{"formula": "tetragonal V4Cr5 intermetallic", "sg": "I4/mmm", "case": "(110) surface plane, thickness t = 12.2 Å", "xc": "HISS", "vacuum work function [eV]": 4.94}
{"formula": "MgTiAu4", "case": "(010) film, about 9 Å thick ({001} on the underlying tetragonal axes)", "xc": "vdW-DF3-opt2", "vacuum work function [eV]": 5.24}
{"formula": "orthorhombic titanium niobium silicide Ti2NbSi6", "sg": "C222", "case": "(001) surface plane, thickness t = 19.7 Å", "xc": "hybrid DFT (HSE06)", "vacuum work function [eV]": 3.76}
{"formula": "tetragonal copper aluminum selenide CuAl2Se4", "sg": "I-42m", "case": "(101) surface plane, thickness t = 19.1 Å", "xc": "DFT (r2SCAN)", "vacuum work function [eV]": 5.99}
{"formula": "rhombohedral Ba3SrPt3 intermetallic", "sg": "R-3", "case": "(11-20) surface plane, thickness t = 9.3 Å", "xc": "DFT (PBEsol)", "vacuum work function [eV]": 2.47}
{"formula": "rhombohedral copper silicide Cu3Si2", "sg": "R-3m", "case": "(10-11) surface plane, thickness t = 9.3 Å", "xc": "HISS", "vacuum work function [eV]": 4.63}
{"formula": "rhombohedral Ti3Mo2 intermetallic", "sg": "R-3m", "case": "(0001) surface plane, thickness t = 13.7 Å", "xc": "HSE12s", "vacuum work function [eV]": 3.56}
{"formula": "hexagonal PTeY2", "sg": "P6_3/mmc", "case": "(11-20) surface plane, thickness t = 10.1 Å", "xc": "r2SCAN+SOC", "vacuum work function [eV]": 3.23}